First-principles data

Formula; Symmetry; System; Functional; Remark; Result
amorphous ternary oxide containing indium and zinc in a mole ratio of 1 to 5; -; "O atom (neighbours Zn at 1.86 Å (which has 3 O), Zn at 1.95 Å (4 O), Zn at 2.14 Å (4 O), In at 2.17 Å (5 O); 2.46 Å from the defect) at an O vacancy (charge +2; the missing O was bonded to 1 In and 3 Zn; nearest metals Zn at 2.0 Å, Zn at 2.2 Å, Zn at 2.5 Å, In at 2.6 Å and In at 3.3 Å)"; r²SCAN ΔSCF; "not checked against measurements; a learned potential made the glass; without the cell's charged background, about 0.2 eV higher per unit of positive charge"; O 1s core-level shift (CLS) from the mean O binding energy in the pristine film 0.49 eV
surface obtained by adding 14.5 O atoms per nm² to bare Al(111); -; recoil ejection of O from the surface, 0.83 nm² slab at 0 K, outermost O with 3 bonds to substrate Al, launched at 11.43 eV along the outward normal, single run; r²SCAN molecular dynamics; -; change in potential energy ΔU at t = 56.41 fs 9.19 eV
clean rutile SnO2(110) surface; -; "etch step *SnF + HF(g) → *SnF-F + H (on 1 O) (HF splitting its H-F bond; once the site has reacted with 1 HF), 1.29 nm² surface cell"; HSE06-D3(BJ)//r²SCAN+rVV10; sensitive to the slab's thickness; "theoretical thin-slab bandgap (before the etch step, surface states included) 2.42 eV; pre-reaction highest occupied energy level of the slab with respect to vacuum -8.71 eV; position of the slab's lowest empty level prior to reaction, with the vacuum level set to zero -6.29 eV; theoretical electronic gap of the thin slab model at the TS geometry, counting surface states 2.43 eV; theoretical E_gap (thin slab, incl. surface states, products adsorbed) 2.40 eV"
NbC; Fm-3m, no. 225; Na diffusing interstitially; PBEsol on r²SCAN geometries; "not checked against measurements; the ideal crystal is unstable in this method; sensitive to the numerical settings"; "barrier to long-range 3D migration 1.90 eV; dissolution energy of Na at the rate-limiting saddle point (reference: bulk sodium) 11.01 eV; Em for the direct interstitial mechanism, solute never residing on a host site 0.82 eV"
α-GaN; -; Si_Ga–Cd_Ga center, charge 0, C1 symmetry, local vibrational mode: the 3rd highest of 10 found about its light atoms, mainly a stretch of N-Si; r²SCAN; "the defect has a further local mode, which wasn't calculated; may lie within the host's longitudinal optical band"; "fractional contribution to the kinetic energy of the mode from one nitrogen atom located 1.78 Å from the defect silicon 0.57; mode kinetic energy fraction on the defect Si 0.15; fractional contribution to the kinetic energy of the mode from one nitrogen atom located 1.79 Å from the defect silicon 0.02; fractional contribution to the mode kinetic energy from a N atom in the neighbourhood of the defect 0.02"
bare molybdenum (110) substrate; -; "band of the bend of SiH bonded to four Mo (the higher in wavenumber of 2 such; one mode per cell) at the reacting site after the step SiH2Cl* → SiH2* + Cl* (earlier: SiH2Cl2 dissociates at its bond to Cl), cell area 1.1 nm²"; r²SCAN+rVV10; "not checked against measurements; the product may have lower forms"; integrated IR absorption intensity per cell, polarised along the surface normal 3.5 km/mol
amorphous 1:4:1 indium-gallium-zinc oxide; -; "O atom (bonded to 1 In and 2 Ga; 3.02 Å from the defect) at an O vacancy (charge 0; the missing O was bonded to 1 In, 1 Ga and 1 Zn; nearest metals Ga at 1.5 Å, In at 1.8 Å, Zn at 2.5 Å, Ga at 3.3 Å and Ga at 3.5 Å)"; r²SCAN; "not checked against measurements; a learned potential made the glass; with the core hole its sign may differ"; "O 1s binding energy shift in the initial-state approximation, relative to the O mean in the pristine film -0.31 eV; O 1s binding energy shift in the initial-state approximation, relative to the same atom without the defect -0.27 eV"
V_O near the a-La2O3/a-SiO2 interface; -; interface 2, depth 1.5 Å into a-SiO2, CN(La) = 1, CN(Si) = 2, Fermi energy at the a-La2O3 VBM, molecular O2 as reference; HSE; "one site in one model; includes a wider rearrangement of the stack; not converged with the cell's size; not checked against measurements"; "E^f (q = +2) 0.03 eV; E^f (q = +1) 2.45 eV; E^f (q = 0) 5.07 eV"
wurtzite AlN; P63mc, no. 186; H_i–Be_Al center, Q = -1, S = 1/2, point group ~Cs; PBEsol on HSE06 geometries; this charge is never the stable one; "total aluminum spin population 0.12 electrons; total beryllium spin population 0.00 electrons; total hydrogen spin population 0.47 electrons; total nitrogen spin population 0.41 electrons"
silanol-terminated SiO2 (α-cristobalite, (101) face) with 4.9 single ≡Si–OH sites per nm²; -; "C atom (in a molecule with no bond to the surface; bonded to 2 H and 2 C) of intact adsorbed Si(nPr)(OMe)3, adsorbed at an areal density of 0.61/nm²"; HSE06 ΔSCF on r²SCAN+rVV10 geometries; not checked against measurements; core-level C 1s binding-energy shift (relative to C bonded to 2 H and 2 C in gaseous Si(nPr)(OMe)3) 0.64 eV
MgZnO2 (Pmc2₁) with 3.12% Ge on the Mg site, 6.6×10²⁰ Ge atoms/cm³; -; ordered alloy, periodically repeated neutral dopants, lattice constants fixed at the undoped r2SCAN values, no SOC; TASK on r²SCAN geometries; not checked against measurements; "conduction-band velocity normalised to the undoped value, after correction for supercell folding, at the energy to which one electron per dopant would fill the band 0.93; spectral weight retained by the unfolded CB at the energy that one electron per dopant would fill it to 89 %; germanium admixture in the conduction band at the level reached if each dopant gave one electron 2.2 %; pre-doping CB weight on the replaced atom at EF for 1 e⁻ per dopant 0.3 %"
zinc-blende Si0.5Ge0.5; F-43m, no. 216; V_Si–Sb_Si center, chemically ordered alloy, total spin moment of 1 μ_B in the 0 charge state and 2 μ_B in the -1 charge state; HSE; "the same atoms are lower as another defect; the spin is unsure; such barriers missed their lab check, and real ones can be far lower"; "activation barrier for capture of an electron at charge 0, Marcus model 0.52 eV; Eb (Marcus), hole capture, q = -1 0.34 eV"